Calculated properties

With MACE-MPA-0 (machine-learned potential), we obtain for In$_{4}$Al$_{2}$N$_{3}$As$_{3}$ [#156] an E$_{f}$ of -0.05 eV/atom.

Calculations on monoclinic Cd<sub>5</sub>SSe<sub>4</sub>SnTe [Cm] with DFT-r2SCAN (remark: doubtful: it includes the strain energy of another functional's geometry) yield an E$_{f}$ of -0.56 eV/atom.